Cd4MgBeS2Se4 (space group Cm) / PBEsol / volume: 24.6 Å³/atom